First-principles data

At the DFT (r2SCAN) level, In2CaSe4 (P-42m) shows a bulk modulus B_0 of 29 GPa. According to rVV10, Sn2ZrS6 (R-3) has a bulk modulus B_0 of 35 GPa.